First-principles data

zircon-type CrHoO<sub>4</sub>
functional: DFT-PBE
bulk modulus B: 130 GPa

Ga<sub>4</sub>NiS<sub>4</sub>Si (I-4)
functional: DFT-r2SCAN
bulk modulus B: 80 GPa

AuCuGd<sub>2</sub>Ge<sub>2</sub> (Pmn2<sub>1</sub>)
functional: DFT-r2SCAN
bulk modulus B: 89 GPa

LuPtSn (P-62m)
functional: r2SCAN+rVV10
bulk modulus B: 131 GPa